Computed values

Task: estimate the HSE06 hybrid DFT result for Ga2AlIn2P4As in Cm, monoclinic.
Answer: computed energy gap 1.91 eV

Q: What does r2SCAN meta-GGA give for GaZn2Pd4Mg in Cmmm, orthorhombic (at 16 GPa)?
A: The computed energy gap is 0.00 eV.

Task: estimate the HSE06 hybrid DFT result for In2F3 in C2/m.
Answer: computed energy gap 2.03 eV

Task: estimate the r2SCAN meta-GGA result for Sc5SbTe4 in Immm, orthorhombic.
Answer: computed energy gap 0.00 eV